Ca3NSb [Pm-3m] by DFT-r2SCAN → theoretical electronic band gap 0.74 eV
CoFe [#221] by DFT-r2SCAN → total magnetic moment per atom 2.38 μB/atom; vs experiment: saturation moment per atom 2.5 μB (0 K)